DFT results

r²SCAN+D3(BJ) predicts that C12H12N2Te2 (space group P-1, No. 2) ([001] axis strained uniaxially by -1.2%) has a longest distance from H to its first shell of neighbours of 1.094 Å.

HSE06+D3 predicts that C4H9N5 (space group C2/c, No. 15) (-1.5% biaxial strain parallel to (001)) has a longest distance from H to its first shell of neighbours of 1.092 Å and a strain normal to the (001) plane of 1.614 %.

r²SCAN+D3(BJ) gives C10H10Cl2HgN6O2 (space group P-1) a longest distance from H to its first shell of neighbours of 1.084 Å.

r²SCAN+D3(BJ) gives C5H5BrClN (space group Pca2_1, No. 29) (external pressure of 2 GPa) a longest distance from H to its first shell of neighbours of 1.080 Å and a change in volume of -9.951 %.